Calculated properties

Calculations on Sn substituting for Ga (site 4 of 4) in In3Ga4P7 [R3m] (1 in 12) with HSE06 yield a calculated occupied-unoccupied gap of 0.000 eV.
With r²SCAN, we obtain for a Ta atom occupying an Y lattice site (TaY) (12-fold site) in monoclinic Y3RuI3 [P21/m, no. 11] (on 1 of 12 sublattice sites) (remark: doubtful: the moment doesn't fit the electron count, so bands are partly filled on this k-mesh) a calculated occupied-unoccupied gap of 0.000 eV.
Calculations on a Si atom occupying an As lattice site (SiAs) (site 3 of 6) in rhombohedral In2Al5As6Sb [R3m, no. 160] (16.7% Si doping) with HISS (remark: doubtful: the moment doesn't fit the electron count, so bands are partly filled on this k-mesh) yield a calculated occupied-unoccupied gap of 0.000 eV, a total magnetization of the cell of 0.556 μ_B and a maximum site-projected spin moment of 0.145 μ_B.
With HSE06, we obtain for Mo substituting for Fe in LiLa2FeO6 [R-3] (1 in 4) (remark: not the ground state) a calculated occupied-unoccupied gap of 1.464 eV, a total magnetization of the cell of 8 μ_B and a maximum site-projected spin moment of 2.828 μ_B.
With r²SCAN+D3(BJ), we obtain for orthorhombic YAsTe [Pnma, no. 62] a calculated occupied-unoccupied gap of 0.000 eV.
Calculations on an In atom occupying a Hg lattice site (InHg) (site 1 of 2) in tetragonal MgHg3Se4 [I-42m, no. 121] (on 1 of 12 sublattice sites) with LDA yield a calculated occupied-unoccupied gap of 0.000 eV.
With HSE06, we obtain for neutral antisite S on the Cu sublattice (SCu) in hexagonal KCuS [P63/mmc, no. 194] (24-site supercell) a calculated occupied-unoccupied gap of 0.000 eV.
With WC, we obtain for the neutral Au vacancy (VAu) in monoclinic CrAuSe4 [P2/m, no. 10] (24-site supercell) a calculated occupied-unoccupied gap of 0.000 eV.
With HSE06, we obtain for a N atom occupying an O lattice site (NO) (next to 3 Mg and 1 Zn) in orthorhombic MgZnO2 [Pmc21, no. 26] (on 1 of 16 sublattice sites) a calculated occupied-unoccupied gap of 1.897 eV, a total magnetization of the cell of 1 μ_B and a maximum site-projected spin moment of 0.640 μ_B.
Calculations on triclinic TaNb5As2P4 [P1, no. 1] with r²SCAN+SOC yield a calculated occupied-unoccupied gap of 0.000 eV.
With r²SCAN+rVV10, we obtain for a Sb atom occupying a Si lattice site (SbSi) (site 4 of 6) in orthorhombic Si8CGe7 [Pmm2, no. 25] (on 1 of 16 sublattice sites) a calculated occupied-unoccupied gap of 0.000 eV.
With LDA, we obtain for rhombohedral Sc3BSn [R-3m, no. 166] a calculated occupied-unoccupied gap of 0.000 eV.